{"formula": "Rb3MnH5", "sg": "I4/mcm", "xc": "r2SCAN and HSE06", "strongest infrared line [cm-1]": 475, "strongest infrared line's intensity [km/mol]": 2838, "total infrared intensity [km/mol]": 10272, "highest polar longitudinal frequency [cm-1]": 1415}
{"formula": "MgZn7O8", "sg": "P3m1", "xc": "r²SCAN", "strongest infrared line [cm-1]": 405, "strongest infrared line's intensity [km/mol]": 4322, "total infrared intensity [km/mol]": 8026, "highest polar longitudinal frequency [cm-1]": 604}
{"formula": "orthorhombic TaK3S4", "sg": "#62", "xc": "r2SCAN+rVV10 and r2SCAN", "strongest infrared line [cm-1]": 418, "strongest infrared line's intensity [km/mol]": 404, "total infrared intensity [km/mol]": 1597, "highest polar longitudinal frequency [cm-1]": 455}
{"formula": "TlCr5S8", "sg": "C2/m", "xc": "r2SCAN and PBEsol+U", "strongest infrared line [cm-1]": 349, "strongest infrared line's intensity [km/mol]": 903, "total infrared intensity [km/mol]": 4456, "highest polar longitudinal frequency [cm-1]": 387}
{"formula": "alpha-cristobalite SiO2", "xc": "r²SCAN", "strongest infrared line [cm-1]": 1084, "strongest infrared line's intensity [km/mol]": 1204, "total infrared intensity [km/mol]": 2443, "highest polar longitudinal frequency [cm-1]": 1246}
{"formula": "HfSnO4", "sg": "Cmmm", "xc": "r²SCAN", "strongest infrared line [cm-1]": 348, "strongest infrared line's intensity [km/mol]": 1997, "total infrared intensity [km/mol]": 5901, "highest polar longitudinal frequency [cm-1]": 740}
{"formula": "tetragonal Pb2BaBrF5", "sg": "#129", "xc": "r²SCAN", "strongest infrared line [cm-1]": 141, "strongest infrared line's intensity [km/mol]": 819, "total infrared intensity [km/mol]": 2747, "highest polar longitudinal frequency [cm-1]": 382}
{"formula": "Ba4Sn3O10", "sg": "I4/mmm", "xc": "r²SCAN", "strongest infrared line [cm-1]": 250, "strongest infrared line's intensity [km/mol]": 3302, "total infrared intensity [km/mol]": 13095, "highest polar longitudinal frequency [cm-1]": 699}
{"formula": "monoclinic Cs2GeSe3", "sg": "#12", "xc": "r2SCAN+rVV10 and r2SCAN", "strongest infrared line [cm-1]": 258, "strongest infrared line's intensity [km/mol]": 236, "total infrared intensity [km/mol]": 673, "highest polar longitudinal frequency [cm-1]": 330}
{"formula": "triclinic VP2S6", "sg": "#1", "xc": "r2SCAN+rVV10 and HSE06", "strongest infrared line [cm-1]": 583, "strongest infrared line's intensity [km/mol]": 1161, "total infrared intensity [km/mol]": 5824, "highest polar longitudinal frequency [cm-1]": 620}
{"formula": "Be2TeSe", "sg": "P-4m2", "xc": "r²SCAN", "strongest infrared line [cm-1]": 481, "strongest infrared line's intensity [km/mol]": 815, "total infrared intensity [km/mol]": 1730, "highest polar longitudinal frequency [cm-1]": 530}
{"formula": "orthorhombic KH2PO4", "xc": "r²SCAN", "strongest infrared line [cm-1]": 2457, "strongest infrared line's intensity [km/mol]": 3818, "total infrared intensity [km/mol]": 11341, "highest polar longitudinal frequency [cm-1]": 2638}
{"formula": "rhombohedral LaAlB2O6", "sg": "#148", "xc": "r²SCAN", "strongest infrared line [cm-1]": 1261, "strongest infrared line's intensity [km/mol]": 4692, "total infrared intensity [km/mol]": 8855, "highest polar longitudinal frequency [cm-1]": 1401}
{"formula": "tetragonal Ag2SiP2", "sg": "#122", "xc": "r²SCAN", "strongest infrared line [cm-1]": 509, "strongest infrared line's intensity [km/mol]": 784, "total infrared intensity [km/mol]": 1426, "highest polar longitudinal frequency [cm-1]": 527}
{"formula": "rhombohedral PtNiBi2O6", "sg": "#146", "xc": "r2SCAN+U and HSE06", "strongest infrared line [cm-1]": 529, "strongest infrared line's intensity [km/mol]": 1320, "total infrared intensity [km/mol]": 7856, "highest polar longitudinal frequency [cm-1]": 632}
{"formula": "cubic Pt2La2O7", "sg": "#227", "xc": "r²SCAN", "strongest infrared line [cm-1]": 545, "strongest infrared line's intensity [km/mol]": 3902, "total infrared intensity [km/mol]": 6918, "highest polar longitudinal frequency [cm-1]": 614}
{"formula": "monoclinic CaMgTe2O6", "sg": "#15", "xc": "r²SCAN", "strongest infrared line [cm-1]": 601, "strongest infrared line's intensity [km/mol]": 1223, "total infrared intensity [km/mol]": 5585, "highest polar longitudinal frequency [cm-1]": 863}
{"formula": "monoclinic Al10PtBa3O20", "sg": "#12", "xc": "r²SCAN", "strongest infrared line [cm-1]": 642, "strongest infrared line's intensity [km/mol]": 1803, "total infrared intensity [km/mol]": 22615, "highest polar longitudinal frequency [cm-1]": 986}
{"formula": "CsNaTe", "sg": "P4/nmm", "xc": "r2SCAN+rVV10 and r2SCAN", "strongest infrared line [cm-1]": 145, "strongest infrared line's intensity [km/mol]": 142, "total infrared intensity [km/mol]": 249, "highest polar longitudinal frequency [cm-1]": 187}
{"formula": "hexagonal Rb2Se2", "sg": "#189", "xc": "r2SCAN+rVV10 and r2SCAN", "strongest infrared line [cm-1]": 112, "strongest infrared line's intensity [km/mol]": 66.6, "total infrared intensity [km/mol]": 169, "highest polar longitudinal frequency [cm-1]": 137}
{"formula": "monoclinic MoMgLa2O6", "sg": "#14", "xc": "r2SCAN+U and HSE06", "strongest infrared line [cm-1]": 359, "strongest infrared line's intensity [km/mol]": 931, "total infrared intensity [km/mol]": 9598, "highest polar longitudinal frequency [cm-1]": 679}
{"formula": "monoclinic VLa2CaO6", "sg": "#14", "xc": "r2SCAN+U and HSE06", "strongest infrared line [cm-1]": 362, "strongest infrared line's intensity [km/mol]": 1075, "total infrared intensity [km/mol]": 11297, "highest polar longitudinal frequency [cm-1]": 691}
{"formula": "monoclinic Li3YB2O6", "sg": "#14", "xc": "r²SCAN", "strongest infrared line [cm-1]": 1317, "strongest infrared line's intensity [km/mol]": 1893, "total infrared intensity [km/mol]": 8020, "highest polar longitudinal frequency [cm-1]": 1429}
{"formula": "tetragonal Ni4Zr3Sb2As2", "sg": "#121", "xc": "r²SCAN", "strongest infrared line [cm-1]": 243, "strongest infrared line's intensity [km/mol]": 592, "total infrared intensity [km/mol]": 2332, "highest polar longitudinal frequency [cm-1]": 268}
{"formula": "tetragonal Bi2PdRuZr2", "sg": "#122", "xc": "r²SCAN", "strongest infrared line [cm-1]": 201, "strongest infrared line's intensity [km/mol]": 1089, "total infrared intensity [km/mol]": 2228, "highest polar longitudinal frequency [cm-1]": 231}
{"formula": "triclinic Sr6YMnB6O18", "sg": "#2", "xc": "r2SCAN+U and HSE06", "strongest infrared line [cm-1]": 1176, "strongest infrared line's intensity [km/mol]": 6995, "total infrared intensity [km/mol]": 24648, "highest polar longitudinal frequency [cm-1]": 1364}
{"formula": "monoclinic As2Te2O9", "sg": "#9", "xc": "r²SCAN", "strongest infrared line [cm-1]": 756, "strongest infrared line's intensity [km/mol]": 1648, "total infrared intensity [km/mol]": 13323, "highest polar longitudinal frequency [cm-1]": 902}
{"formula": "monoclinic VTaCa2O6", "sg": "#14", "xc": "r2SCAN+U and HSE06", "strongest infrared line [cm-1]": 250, "strongest infrared line's intensity [km/mol]": 1529, "total infrared intensity [km/mol]": 12356, "highest polar longitudinal frequency [cm-1]": 783}
{"formula": "WMoS4", "sg": "P-3m1", "xc": "r2SCAN+rVV10 and r2SCAN", "strongest infrared line [cm-1]": 384, "strongest infrared line's intensity [km/mol]": 38.8, "total infrared intensity [km/mol]": 54.0, "highest polar longitudinal frequency [cm-1]": 472}
{"formula": "Nd2NiO4", "sg": "P42/ncm", "xc": "r2SCAN+U and HSE06", "strongest infrared line [cm-1]": 261, "strongest infrared line's intensity [km/mol]": 1096, "total infrared intensity [km/mol]": 5378, "highest polar longitudinal frequency [cm-1]": 696}
{"formula": "hexagonal Sr5O13P3", "sg": "#176", "xc": "r2SCAN and HSE06", "strongest infrared line [cm-1]": 1012, "strongest infrared line's intensity [km/mol]": 4381, "total infrared intensity [km/mol]": 11734, "highest polar longitudinal frequency [cm-1]": 1104}
{"formula": "hexagonal Ba3As2P", "sg": "#189", "xc": "r2SCAN+rVV10 and r2SCAN", "strongest infrared line [cm-1]": 185, "strongest infrared line's intensity [km/mol]": 381, "total infrared intensity [km/mol]": 1251, "highest polar longitudinal frequency [cm-1]": 210}